r2SCAN+D3(BJ)-ATM run on KBiSe2 (space group R3m), at 6 GPa finished: mean electronic dielectric constant ε_∞ = 8.315, mean long-wavelength refractive index = 2.884
DFT (r2SCAN) run on K2Ba2BiSb (space group P-4m2), 2 + 2 superlattice finished: mean electronic dielectric constant ε_∞ = 5.788, mean long-wavelength refractive index = 2.406
DFT (PBEsol) run on BeMg₃Te₄ (space group Cm) finished: mean electronic dielectric constant ε_∞ = 6.154, mean long-wavelength refractive index = 2.481
DFT (r2SCAN) run on RbIBr2 (space group R-3m) finished: mean electronic dielectric constant ε_∞ = 3.546, mean long-wavelength refractive index = 1.883, linear birefringence (e-ray index minus o-ray index) = 0.618
r2SCAN+D3(BJ) run on MgCdZn₂S₄ (space group I4̄2m), uniaxial [110] strain of -1.5% finished: mean electronic dielectric constant ε_∞ = 4.980, mean long-wavelength refractive index = 2.232
DFT-LDA run on CsIBr₂ (space group P6₃/mmc) finished: mean electronic dielectric constant ε_∞ = 2.910, mean long-wavelength refractive index = 1.706, linear birefringence (e-ray index minus o-ray index) = 0.527
DFT (PBEsol) run on RbBeBr₃ (space group Cmc2₁) finished: mean electronic dielectric constant ε_∞ = 2.943, mean long-wavelength refractive index = 1.716
DFT (PBEsol) run on Rb₂MgGeTe₄ (space group I4̄2m), +1.6% (100) biaxial strain (remark: doubtful) finished: mean electronic dielectric constant ε_∞ = 6.876, mean long-wavelength refractive index = 2.622